Calculated properties

Q: What does r2SCAN+U give for YMn3Al4O12 (Im-3) (at 300 K)?
A: The wavenumber below which vibrational modes carry 50% of the heat current is 85 cm⁻¹ and the wavenumber below which vibrational modes carry 90% of the heat current is 372 cm⁻¹.

Task: estimate the r2SCAN+rVV10 result for AuAgTe2 (Immm).
Answer: principal component of the electric field gradient at the gold site 20.7 ×10²¹ V/m², Au quadrupolar asymmetry parameter η_Q 0.31, magnitude of e²qQ/h at the Au site 274 MHz and max. NQR freq. (Au) 139 MHz

Task: estimate the HSE06 with spin–orbit coupling result for SnCu2O3 (Imm2).
Answer: σ_aa/τ at zero doping and T = 300 K 15 ×10¹⁸ per Ω m s, σ_aa/τ at zero doping and T = 600 K 19 ×10¹⁸ per Ω m s, σ_aa/τ at zero doping and T = 900 K 24 ×10¹⁸ per Ω m s, intrinsic σ/τ along b at 300 K 4.1 ×10¹⁸ per Ω m s, intrinsic σ/τ along b at 600 K 6.7 ×10¹⁸ per Ω m s and intrinsic σ/τ along b at 900 K 9.5 ×10¹⁸ per Ω m s

Q: What does r2SCAN with spin–orbit coupling give for Ca2Bi2Se5 (P-3m1) (remark: The undoped crystal's own electrons and holes change the coefficient by 10 μV/K or more up to 10¹⁸ per cm³ at 600 K and up to 10¹⁹ at 900 K, and the second set's often at heavier doping and lower temperature too. Those values, of which some even have their sign reversed, hang on the gap, and on giving electrons and holes the same relaxation time. r2SCAN usually makes a gap too narrow. HSE06 gives these bands a gap of 0.72 eV)?
A: The Seebeck tensor component S_cc at 900 K without doping is -152 μV/K.